Q: What does r2SCAN with HSE06's shift give for a-(ZrO2)0.61(SiO2)0.39 (remark: a learned potential made the glass)?
A: The theoretical Eg (Tauc) is 5.40 eV and the n (λ = 633 nm) is 1.925.

Task: estimate the DFT-r2SCAN result for amorphous Ta74Mg19Al7 oxide (remark: a learned potential made the glass).
Answer: zero-frequency dielectric constant 17.5

Task: estimate the r2SCAN+rVV10 result for a-(SnO2)0.491(Al2O3)0.147(ZrO2)0.282(In2O3)0.08 (remark: a learned potential made the glass).
Answer: density 5.624 g/cm^3, Young's modulus 129 GPa, average cation coordination number 5.67, average bond distance 2.040 Å and formation energy -2.53 eV atom⁻¹

Task: estimate the r2SCAN with HSE06's shift result for a-(In2O3)0.394(SnO2)0.425(Ga2O3)0.11(Al2O3)0.071 (remark: a learned potential made the glass).
Answer: n (λ = 633 nm) 2.040

Q: What does r2SCAN+rVV10 give for a-Hf0.67Zr0.33O1.381N0.413 (remark: a learned potential made the glass)?
A: The density is 8.388 g/cm^3, the Young's modulus is 157 GPa, the average cation coordination number is 6.17, the average bond distance is 2.129 Å and the formation energy is -3.20 eV atom⁻¹.

Task: estimate the a learned potential result for a-SiON0.667.
Answer: density 2.625 g/cm^3, atomic number density ρ0 78.90 atoms/nm³ and average cation coordination number 3.998

Task: estimate the r2SCAN+rVV10 result for amorphous Si62Y38 oxide (remark: a learned potential made the glass).
Answer: density 3.533 g/cm^3, Young's modulus 82.5 GPa, average cation coordination number 4.95, average bond distance 1.970 Å and formation energy -3.31 eV atom⁻¹

Q: What does r2SCAN with HSE06's shift give for a-(Bi2O3)0.408(HfO2)0.254(TiO2)0.07(TeO2)0.268 (remark: a learned potential made the glass)?
A: The theoretical Eg (Tauc) is 3.39 eV and the n (λ = 633 nm) is 2.294.

Task: estimate the DFT-r2SCAN result for amorphous Fe41Co34B25 (remark: a learned potential made the glass).
Answer: density 7.656 g/cm^3, mean coordination 12.1, average bond distance 2.416 Å and formation energy -0.0116 eV atom⁻¹

Q: What does DFT-r2SCAN give for a-(ZnO)0.608(In2O3)0.17(SiO2)0.222 (remark: a learned potential made the glass)?
A: The zero-frequency dielectric constant is 13.0.

Task: estimate the r2SCAN with HSE06's shift result for a-(Nb2O5)0.093(WO3)0.131(TeO2)0.776 (remark: a learned potential made the glass).
Answer: theoretical Eg (Tauc) 3.55 eV and n (λ = 633 nm) 2.208

Q: What does r2SCAN+D3 give for amorphous Ge13.5Sb13Ga11Se62.5 (remark: a learned potential made the glass)?
A: The formation energy is -0.304 eV atom⁻¹.

Q: What does r2SCAN+rVV10 give for a-(In2O3)0.571(Al2O3)0.214(ZnO)0.214 (remark: a learned potential made the glass)?
A: The density is 6.027 g/cm^3, the Young's modulus is 117 GPa, the average cation coordination number is 5.20, the average bond distance is 2.072 Å and the formation energy is -2.10 eV atom⁻¹.

Q: What does DFT-r2SCAN give for a-Ge21Te17S62 (at.%) (remark: a learned potential made the glass)?
A: The zero-frequency dielectric constant is 8.15.

Q: What does r2SCAN with HSE06's shift give for a-Si20Te80 (at.%) (remark: a learned potential made the glass; this method failed a lab check: Tauc gap, between like materials)?
A: The theoretical Eg (Tauc) is 0.891 eV.

Q: What does r2SCAN+rVV10 give for a-(Al2O3)0.449(SiO2)0.29(TiO2)0.261 (remark: a learned potential made the glass)?
A: The density is 3.138 g/cm^3, the Young's modulus is 123 GPa, the average cation coordination number is 4.63, the average bond distance is 1.802 Å and the formation energy is -3.15 eV atom⁻¹.

Q: What does r2SCAN+rVV10 give for amorphous BSiBaO$_{x}$ (B:Si:Ba = 63:20:17) (remark: a learned potential made the glass)?
A: The density is 2.982 g/cm^3, the Young's modulus is 37.3 GPa, the average cation coordination number is 4.22, the average bond distance is 1.914 Å and the formation energy is -2.79 eV atom⁻¹.

Q: What does DFT-r2SCAN give for amorphous In48Si30Sn22 oxide (remark: a learned potential made the glass)?
A: The zero-frequency dielectric constant is 11.2.

Q: What does DFT-r2SCAN give for amorphous Hf57Al26La17 oxynitride with 29% N (remark: a learned potential made the glass)?
A: The zero-frequency dielectric constant is 19.7.

Q: What does a learned potential give for amorphous Al51Si49 oxynitride with 25% N?
A: The density is 2.745 g/cm^3, the atomic number density ρ0 is 81.78 atoms/nm³ and the average cation coordination number is 4.143.

Task: estimate the r2SCAN+rVV10 result for amorphous C90H10 at 2.588 g/cm³ (remark: a learned potential made the glass).
Answer: Young's modulus 388 GPa, mean coordination 3.33, average bond distance 1.468 Å, formation energy 0.522 eV atom⁻¹ and pressure (−Tr(σ)/3) 9.4 GPa

Task: estimate the DFT-r2SCAN result for a-Ge23Sb6Se47S24 (at.%) (remark: a learned potential made the glass).
Answer: zero-frequency dielectric constant 8.52

Task: estimate the DFT-r2SCAN result for a-Si0.76Sc0.14Mg0.1O1.447N0.255 (remark: a learned potential made the glass).
Answer: theoretical electronic band gap taking tail states into account 3.71 eV

Task: estimate the DFT-r2SCAN result for a-(ZrO2)0.913(La2O3)0.087 (remark: a learned potential made the glass).
Answer: zero-frequency dielectric constant 22.9

Task: estimate the r2SCAN+rVV10 result for a-B76H24 (mass density 1.964 g cm⁻³) (remark: a learned potential made the glass).
Answer: Young's modulus 204 GPa, mean coordination 6.09, average bond distance 1.778 Å, formation energy 0.105 eV atom⁻¹ and pressure (−Tr(σ)/3) 3.9 GPa

Task: estimate the r2SCAN with HSE06's shift result for a-Ga18As31Se51 (at.%) (remark: a learned potential made the glass).
Answer: n (λ = 1550 nm) 2.861

Q: What does r2SCAN with HSE06's shift give for a-Sn7Ge30Te63 (at.%) (remark: a learned potential made the glass)?
A: The n (λ = 1550 nm) is 4.667.

Q: What does r2SCAN with HSE06's shift give for a-(Al2O3)0.192(SiO2)0.385(MgO)0.333(P2O5)0.09 (remark: a learned potential made the glass)?
A: The theoretical Eg (Tauc) is 6.32 eV and the n (λ = 633 nm) is 1.575.

Q: What does r2SCAN+rVV10 give for a-Si0.33Al0.28Mg0.23B0.16O0.665N0.59 (remark: a learned potential made the glass)?
A: The average bond distance is 1.817 Å and the formation energy is -2.07 eV atom⁻¹.

Task: estimate the DFT-r2SCAN result for amorphous W50N39Si11 (remark: a learned potential made the glass).
Answer: density 12.80 g/cm^3 and formation energy -0.0581 eV atom⁻¹

Q: What does DFT-r2SCAN give for a-(SiO2)0.452(Al2O3)0.19(MgO)0.357 (remark: a learned potential made the glass)?
A: The formation energy is -2.991 eV atom⁻¹.

Q: What does r2SCAN+rVV10 give for a-Si0.69Ca0.31O0.644N0.697 (remark: a learned potential made the glass)?
A: The density is 2.838 g/cm^3, the Young's modulus is 115 GPa, the average cation coordination number is 4.64, the average bond distance is 2.006 Å and the formation energy is -2.10 eV atom⁻¹.